First-principles data

Calculations on a tetragonal CoPd2(001) slab [I4/mmm, no. 139] (film thickness 11.1 Å) with DFT (PBEsol) yield a magnetization M of 0.90 μ_B/atom. Calculations on orthorhombic La4Te7 [Cmm2, no. 35] with BEEF-vdW yield a density of states N(E) averaged over approximately E_F ± 0.4 eV of 0.188 states/eV per atom. Calculations on hexagonal Hf4C2SiGe [P-6m2, no. 187] with DFT (PBEsol) yield a density of states N(E) averaged over approximately E_F ± 0.2 eV of 0.315 states/eV per atom, a shear modulus (VRH average) of 108.9 GPa, a Hill-averaged Young's modulus of 269.1 GPa, a C11 of 295.9 GPa, a C12 of 85.37 GPa and a C13 of 116.0 GPa. Calculations on the (001) surface of Sc8Ta [I4/mmm] (4.5 Å film) with r2SCAN meta-GGA yield a work function Φ of 3.02 eV. Calculations on hexagonal Ti3AsSe3 [P6_3/m, no. 176] with DFT (PBEsol) yield a lowest Γ-point phonon frequency excluding acoustic modes (imaginary reported as negative) of 83.14 cm^-1. Calculations on a neutral tellurium antisite on the selenium site in a sheet of Pt3TeS4Se (supercell size: 36 atoms) with r2SCAN meta-GGA (remark: doubtful) yield an E_vac − E_CBM of 3.97 eV. With HSE06 hybrid DFT, we obtain for a neutral Pt-on-Ag antisite in Pt2AgS3 [P-3m1] (36-atom cell, from the pure elements) (remark: doubtful: it includes the strain energy of another functional's geometry) a defect formation energy of 1.66 eV. Calculations on the (110) surface of Ti3W2Zn [P4/mmm] (9.0 Å film) with HSE06 hybrid DFT (remark: doubtful: it includes the strain energy of another functional's geometry) yield a surface energy per unit area of 2.45 J/m^2. Calculations on a neutral Ba vacancy (site 1 of 3) in Ba5AuAg4 [P4/mmm] (40-atom cell, from the pure elements) with r2SCAN+SOC (remark: doubtful: it includes the strain energy of another functional's geometry) yield a defect formation energy of 1.41 eV. Calculations on MgInVCl6 [P312] with DFT (PBEsol) yield a compression modulus of 19 GPa. Calculations on monoclinic Nb2TiVS5O3 [Cm, no. 8] with SCAN yield a density of states N(E) averaged over approximately E_F ± 0.4 eV of 0.247 states/eV per atom, a spin polarization near E_F of 43.17 % and a largest local magnetic moment (spin contribution) of 1.776 μB. Calculations on monoclinic Ir3Rh3Co10 [C2, no. 5] with SOGGA (remark: doubtful: it includes the strain energy of another functional's geometry) yield a formation energy per atom of 0.10 eV per atom.